HSE06 predicts that a lithium–hydrogen defect pair (Li<sub>Al</sub>–H<sub>i</sub>) in wurtzite AlN (charge +1, spin 1, about Cs symmetry, nucleus: Al with 4 N at 1.87 to 1.90 Å, 1.9 Å from the atom with the most spin, mean of 4 alike) (remark: the ground state is unsure; the isotropic part lacks core polarization) has a principal ²⁷Al hyperfine coupling of smallest magnitude of -12.9 MHz, a principal ²⁷Al hyperfine coupling of second-largest magnitude of -14.3 MHz and an aluminum-27 A-tensor principal value with the largest magnitude of -14.7 MHz.
r²SCAN predicts that Ti-site Co at the (113) twin boundary in the C54 phase of TiSi<sub>2</sub> (one solute atom per 0.72 nm², with a the shortest axis and c the longest) (remark: not checked against measurements; the fracture surfaces are metastable) has a solute-induced change in the work of separation per solute atom in the Rice-Wang model, lowest-energy site on either fracture surface (negative = embrittling) of 0.00 eV, a W<sub>sep</sub>(segregated) − W<sub>sep</sub>(clean), solute at the lowest-energy site on either fracture surface of 0.00 J m-2 and a fracture-surface segregation energy, lowest over the sites of both surfaces, relative to substitutional solute in bulk TiSi<sub>2</sub> (negative = attractive) of -1.83 eV.
r²SCAN gives a Ge dangling bond (backed by two Si and one Ge) with added OH near the interface of SiO2 on relaxed Si0.25Ge0.75(001) (1.4 Å into the Si0.25Ge0.75 from interface 1) (remark: one site in one model; the site was built around H, so may be tight; a lower structure may be missing; its depth differs with its charge; not checked against measurements) a passivation ΔE referenced to molecular O<sub>2</sub> and H<sub>2</sub>, midgap Fermi level of Si<sub>0.25</sub>Ge<sub>0.75</sub>, negative if exothermic of -3.16 eV and a passivation reaction energy (negative if exothermic) from H<sub>2</sub>O, releasing 1/2 H<sub>2</sub>, Fermi level at mid-gap of Si<sub>0.25</sub>Ge<sub>0.75</sub> of -0.67 eV.
PBEsol + SOC + Landauer transport predicts that the N-terminated rock-salt TaN(111) / fcc Cu(111) junction (listed from the bottom up, matched at 9:13 surface cells, strained by up to 1.2%, each crystal's close-packed rows turned from the last one's by 14°) (remark: the same calculation in r2SCAN missed its lab check on sharp joins of pure metals; an idealized interface; a form of nearly equal energy has another resistance; a layer is distorted or partly rebuilt) has a specific resistance (resistance × area) of 3.34 fΩ m², a mean reflection coefficient for electrons arriving from the top Cu layer of 78.1 % and an area-normalized Landauer conductance of 0.2438 ×10¹⁵ S/m².
a mean-field microkinetic model on rev-vdW-DF2 (worse than guessing on published processes) gives thermal ALD cycle [CuI]3/purge/(CH<sub>3</sub>)<sub>3</sub>CNH<sub>2</sub>/purge for Cu growth on Cu(111) (doses: 10 Pa for 2 s then 100 Pa for 10 s, with 5 s purges) (remark: this model missed its lab check; growth may be false or begin too cold, as the functionals may put it too far downhill; by-products leave only because the model's crowding weakens their binding; unlimited, CVD-like growth from an endless supply of gas) a net Cu growth per cycle at 400 °C of 3.0 atoms/nm².
r2SCAN+rVV10 gives a CuInP<sub>2</sub>Se<sub>6</sub> monolayer isostructural with monolayer CuInP<sub>2</sub>S<sub>6</sub> (at +2% biaxial strain, relaxed from a polar start, dipole pointing up) (remark: not checked against measurements) a unit-cell parameter of 6.544 angstrom, a height difference h between the uppermost and lowermost atomic planes of 3.48 angstrom, a 2D electric polarization along the upward surface normal of 3.31 pC/m, a step in the planar-averaged electrostatic potential, upper vacuum minus lower of 0.374 V and a mean in-plane 2D stress, positive if tensile of 1.54 N/m.
r2SCAN+rVV10 predicts that the etch step (*Ge)GeHCl2 + H2O(g) → *GeH + GeHCl2(OH)(g) (H2O breaking the last Ge-Ge back bond) on Ge(111):H (1 H per top Ge) (1.25 nm² cell) (remark: its k-points omit Γ, so the gap may be too wide) has an E<sub>HOMO</sub> − E<sub>vac</sub> of the slab before reaction of -5.13 eV, a lowest unoccupied level of the slab relative to the vacuum level before reaction of -3.64 eV and a position of the slab's highest occupied electronic level after the step and loss of any gaseous product (vacuum level set to zero) of -4.69 eV.
r2SCAN on r2SCAN+rVV10 geometries predicts that a surface Co atom (bonded to 9 Co, and to C of the adsorbate; 0.1 Å above the adsorbate-free surface's top heavy atom; one of 3 alike) beside intact adsorbed CO on bare Co(0001) slab (coverage 1.19 per nm²) has an initial-state Bader charge of Co (no core hole) of 0.08 e, a QTAIM charge of Co in the presence of the core hole, including the hole's charge of -0.03 e, a Co atomic spin moment (ground state) of 1.61 μB and a local spin moment of Co in the presence of the core hole of 0.34 μB.
r²SCAN gives C at the Σ5 (001) twist grain boundary in fcc Ir (interstitial, 2.71 solute atoms per nm²) a smallest distance between an carbon atom and any iridium atom of 1.93 angstrom, a q<sub>Bader</sub>(C solute) of -0.51 e and a change in grain boundary normal expansion with respect to the clean boundary of 0.13 angstrom.
r²SCAN gives Se on S's site next to interstitial H in 2H-MoS2 (space group P63/mmc) (2H polytype, at the measured lattice, charge +1, C3v symmetry, local vibrational mode: the highest of 2, mainly a stretch of S-H) a harmonic frequency shift on replacing the defect's hydrogen with deuterium of -692.6 1/cm, a harmonic frequency ratio r = ω(H)/ω(D) for deuterium substitution of the defect's hydrogen of 1.392 and a harmonic frequency shift Δω for ³⁴S substituting for one ³²S at a distance of 1.36 Å from the defect's hydrogen of -2.2 1/cm.
ωB97M-V/C-PCM//B3LYP-D4 predicts that the OH⁻/N(CH<sub>3</sub>)<sub>4</sub>⁺ etching of the Ge-H bond of the GeH<sub>2</sub>(GeH<sub>3</sub>)-H cluster (model for Ge) in water (3 further explicit waters, etchant at 1 mol/L, its parts already together, direct path with no adduct) (remark: this method missed its lab check; no saddle was found, so a constrained structure stands in for it) has a free energy of TS1 (forming Ge-O, breaking Ge-H) relative to isolated reactants at 25 °C of 118.4 kJ mol⁻¹.
PBEsol (partly with r2SCAN force constants) + T-matrix and Boltzmann transport gives interstitial Fe in AlSb (space group F-43m) (neutral, 2 unpaired electrons) (remark: the same calculation in r2SCAN missed its lab check; leaves out scattering by the defect's spin or reorientation) a phonon thermal conductivity at 300 K and a defect density of 1 × 10¹⁷ cm⁻³ of 40.7 W/mK, a lattice thermal conductivity (LTC) with 1 × 10^18 defects/cm^3 at T = 300 K of 40.3 W/mK, a phonon thermal conductivity at 300 K and a defect density of 1 × 10¹⁹ cm⁻³ of 37.3 W/mK, a lattice contribution to the thermal conductivity at 300 K with 1 × 10²⁰ defects per cm³ of 24.7 W/mK and a lattice thermal conductivity κ<sub>L</sub> (300 K, 1e21 defects/cm³) of 10.2 W/mK.
r2SCAN+rVV10 predicts that the etch step SF4(g) → F (on 1 Ga) + SF3 (on 1 Sb) (SF4 breaking its S-F bond) on bare (110) surface of GaSb (1.58 nm² cell) (remark: not checked against measurements; no saddle was found; the barrier from the intact adsorbed state is unknown) has an E<sub>act</sub> (measured from the beginning of the reaction pathway) of 0.00 eV.
DD-r2SCAN predicts that an aluminum–gallium defect pair (AlSi–GaSi) in c-Si (net spin 0 μB at charge 0 and 1 μB at charge -1) (remark: such values missed their lab check) has an E<sub>em</sub>^vert (e⁻ capture, initial q = 0) of 0.49 eV, a vertical optical transition energy for electron ionization at q = -1 of 0.91 eV, a vertical emission energy for recombination of a valence band hole with the defect in charge state -1 of 0.24 eV and a vertical absorption energy for exciting a valence band electron to the defect at charge 0 of 0.66 eV.
PBEsol on HSE06 geometries gives a Si dangling bond (backed by two Ge and one O) with added Br (charge 0; 0.6 Å into the amorphous SiO2 from the Si0.75Ge0.25/SiO2 interface at the channel's lower face; nearest its centre are Br at 1.1 Å, Si at 1.1 Å and O at 2.2 Å) in a stack of HfO<sub>2</sub>/SiO<sub>2</sub> gate stack on Si<sub>0.75</sub>Ge<sub>0.25</sub>(001) biaxially strained to Si (remark: atoms' shifts narrowly missed their lab check; one small model of the interface; the alloy is an ordered stand-in) a defect-induced Si 2p BE shift in the initial-state approximation (one atom, 1.1 Å from the defect center) of 0.68 eV, a defect-induced O 1s BE shift in the initial-state approximation (one atom, 2.2 Å from the defect center) of 0.07 eV, a defect-induced Ge 2p BE shift in the initial-state approximation (one atom, 2.9 Å from the defect center) of 0.06 eV, a defect-induced Ge 2p BE shift in the initial-state approximation (one atom, 3.1 Å from the defect center) of 0.11 eV, a defect-induced O 1s BE shift in the initial-state approximation (one atom, 3.6 Å from the defect center) of -0.04 eV and a defect-induced O 1s BE shift in the initial-state approximation (one atom, 3.7 Å from the defect center) of -0.10 eV.
r2SCAN molecular dynamics gives the recoil ejection of WF2 from the surface of initially adsorbate-free W(110) slab with F added at an areal density of 4.7 nm⁻² (kick along the outward normal to the group WF2 as a whole with ligands that it shared with its neighbours, which has 10 W-W and 3 F-W bonds to the surface and whose W lies 1.52 Å below the highest atom, 0.85 nm² cell at 0 K) (remark: this method missed its lab check on differences between elements' cohesive energies; the threshold for a recoil of one of its atoms alone could be quite different) a min. recoil energy required for ejection of 11.7 eV and a threshold recoil energy divided by the unrelaxed removal energy of 0.90.
HSE06 on r2SCAN geometries gives an O atom (bonded to 1 In, 1 Ga and 2 Zn; 2.81 Å from the defect) at an O vacancy with one H 3.7 Å away (charge +1; as H on metal; the missing O was bonded to 3 In and 2 Zn; the metals nearest to the vacant site are Zn at 2.2 Å, In at 2.2 Å, In at 2.3 Å, In at 2.5 Å and Zn at 2.5 Å) in amorphous InGaZnO_x (In/Ga/Zn molar ratio 2/1/3) (remark: such values missed their lab check; a learned potential made the glass) an oxygen-17 quadrupolar coupling C_Q of -2.30 MHz.
rev-vdW-DF2 predicts that the Sc-terminated ScSi(010) slab with one Ni atom substituted for Sc in its uppermost atomic plane (axes c < a < b) (remark: this method missed its lab check on pure metals) has a substitution energy E<sub>sub</sub> (Ni from FM bulk Ni, Sc to bulk Sc) of 1.43 eV and a segregation energy E<sub>seg</sub> with respect to the same type of site at a depth of 4.8 Å (negative if this site is favoured) of -0.88 eV.
HSE06-D3(BJ)//r2SCAN+rVV10 gives the reaction O-H* + GaCl3 → O-GaCl2* + HCl (first ligand exchange) on hydroxylated rutile SnO2(110), with 4.7 terminal OH and 4.7 bridging OH per nm² (1.29 nm² cell) (remark: r2SCAN+rVV10 missed its lab check on barriers; a lower path may exist; other bonds change too; sensitive to the slab's thickness) an activation energy from the adsorbed state of 1.25 eV and an overall barrier height, largest energy difference between any state and a later, higher one, counting desorption of 1.46 eV.
HSE06 predicts that an O vacancy with added NH near the interface of amorphous HfO2 on amorphous InGaZn4O7 (0.2 Å into the amorphous HfO2 from interface 1) (remark: one site in one model; the glass itself may hold the carrier; the passivant doesn't stay bonded at the defect; the defect moves or rebonds away from this site; a nearby site is lower; a lower state of another sort isn't counted; includes a wider rearrangement of the stack; an unsure charge correction; this method missed its lab check) has a (+6/+5) charge transition level above the a-InGaZn<sub>4</sub>O<sub>7</sub> VBM of 0.97 eV.
r2SCAN+rVV10 predicts that a lone Pd ad-atom on Ru(0001) (remark: the program warned about an electronic state) has a minimum adatom–Ru distance at the TS of the lowest-barrier hop of 2.52 angstrom, a h<sub>TS</sub> of the easiest hop (zero at the clean surface's outermost atom) of 2.08 angstrom, a Bader charge at the saddle point for the most favorable hop of -0.15 e and an abs(μ<sub>spin</sub>) on the adatom (Hirshfeld, easiest-hop saddle) of 0.00 μB.
r²SCAN gives Ca on Zr's site next to a vacancy of O in monoclinic ZrO2 (space group P21/c) (charge -2, on the O site with 3 Zr at 2.05 to 2.16 Å) (remark: the vacancy's electrons may be shared out unevenly) an O Bader charge (one atom, 2.3 Å from the defect center) of -1.38 e, an O Bader charge averaged over 2 atoms located 2.4 Å from the center of the defect of -1.31 e, a Zr Bader charge (one atom, 2.7 Å from the defect center) of 2.15 e, an O Bader charge (one atom, 2.7 Å from the defect center) of -1.36 e, an O Bader charge (one atom, 2.9 Å from the defect center) of -1.35 e and a Zr Bader charge (one atom, 2.9 Å from the defect center) of 2.07 e.
r2SCAN+rVV10 gives a bilayer of WSiGeN4 (N-Si-N-W-N-Ge-N from the bottom) on MoSi2N4 in AbBcBbA BaAcAaB stacking (sites lettered from the bottom, anions in capitals, strained to a common lattice) (remark: not checked against measurements) an interlayer distance between facing atomic planes of 2.883 angstrom, an electrostatic potential offset between vacuum plateaus (top minus bottom) of -556.7 mV, an interlayer shear mode frequency in the rigid-layer approximation of 23.4 1/cm, a rigid-layer compressional mode frequency of 32.5 1/cm and a sheet density of electrons donated by the lower layer to the upper layer of -0.02 ×10¹² cm⁻².
r2SCAN+rVV10 gives layered hexagonal (held flat) GaN with Mg on 12.5% of the cation sites and Sn on 12.5% of the cation sites (stress-free, one quasi-random Ga36Mg6Sn6N48 cell) a volume per cation of 23.10 Å^3 and a c/a ratio of 1.381.